First-principles data

PBEsol on HSE06 geometries gives the In–Fe complex (In<sub>Si</sub>–Fe<sub>i</sub>) in silicon (Si) (charge +1, spin 2, about Cs symmetry, nucleus: Si with 4 Si at 2.36 to 2.41 Å and 1 Fe at 2.83 Å, 2.83 Å from the atom with the most spin) (remark: another electronic state than HSE06's; not a gapped ground state in this method) an atomic spin population (Voronoi partitioning) of 0.002 electrons.

DD-PBE0 on HSE06 geometries predicts that interstitial O next to interstitial O in 4H-SiC (P63mc) (4H polytype, charge +1, spin 1/2, about Cs symmetry, nucleus: Si with 1 O at 1.71 Å and 3 C at 1.84 to 1.86 Å, 2.53 Å from the atom with the most spin) (remark: this charge is never the stable one) has an atomic spin population (Voronoi partitioning) of 0.007 electrons.

HSE06 predicts that S on O's site in monoclinic HfO2 (P21/c) (charge -1, spin 1/2, on the O site with 3 Hf at a mean 2.08 Å, about C1 symmetry, nucleus: Hf with 7 O at 2.05 to 2.26 Å, 5.58 Å from the atom with the most spin) has an atomic spin population (Voronoi partitioning) of 0.006 electrons and a d-projected spin magnetization within the atom's PAW sphere of 0.005 electrons.